Simulation summary

crystal	symmetry	functional	result
monoclinic SrPbMnUO₆	#7	r²SCAN+U	density 7.90 g/cm³; energy above competing phases 48 meV/atom
cubic RhSi₂	#225	DFT (r2SCAN)	density 5.88 g/cm³; energy above competing phases 81 meV/atom; cohesive energy 5.41 eV/atom; states at Fermi level 0.32 per eV per atom
monoclinic Na₈Pd₄TeS₇	#6	rev-vdW-DF2	density 3.84 g/cm³; energy above competing phases 24 meV/atom
CsZn2Bi2	I4/mmm	DFT (r2SCAN)	density 6.99 g/cm³; energy above competing phases -11 meV/atom; cohesive energy 1.88 eV/atom; states at Fermi level 0.22 per eV per atom
Pd2HfS6	P-3m1	r²SCAN+rVV10	density 5.48 g/cm³; energy above competing phases 78 meV/atom; cohesive energy 4.54 eV/atom
tetragonal YZrPd₆	#123	DFT (r2SCAN)	density 10.27 g/cm³; energy above competing phases -5 meV/atom; cohesive energy 5.18 eV/atom; states at Fermi level 0.19 per eV per atom
rhombohedral GeSiAs₂	#160	r²SCAN+D4	density 4.42 g/cm³; energy above competing phases 31 meV/atom
Ag3Cu8AuO6	C2/m	r²SCAN+U	density 7.16 g/cm³; energy above competing phases 108 meV/atom
monoclinic calcium gallate	#11	DFT (r2SCAN)	density 4.90 g/cm³; cohesive energy 5.14 eV/atom
MnPtGe	F-43m	DFT (r2SCAN)	density 10.23 g/cm³; energy above competing phases 30 meV/atom; cohesive energy 4.74 eV/atom; states at Fermi level 0.52 per eV per atom
monoclinic Ba₁₁Cd₆Sb₁₂	#12	r²SCAN+rVV10	density 5.78 g/cm³; energy above competing phases -2 meV/atom; cohesive energy 3.32 eV/atom
monoclinic In₃Se₂S₂	#12	DFT (r2SCAN)	density 5.60 g/cm³; energy above competing phases 54 meV/atom; cohesive energy 3.27 eV/atom; states at Fermi level 0.17 per eV per atom
Ti2Sn8O5	P21	DFT (r2SCAN)	density 5.28 g/cm³; energy above competing phases 90 meV/atom; cohesive energy 4.74 eV/atom; states at Fermi level 0.00 per eV per atom
triclinic ReTcSe₂S₂	#2	vdW-DF-cx	density 7.27 g/cm³; energy above competing phases 45 meV/atom
In2Sn	P-3m1	rev-vdW-DF2	density 7.09 g/cm³; energy above competing phases 9 meV/atom; states at Fermi level 0.54 per eV per atom
ZrSn3O8	P2/m	DFT (r2SCAN)	density 6.47 g/cm³; energy above competing phases 20 meV/atom; cohesive energy 5.50 eV/atom